Na4GaI5 [C2/m]; HISS; calculated E_g^dir: 4.278 eV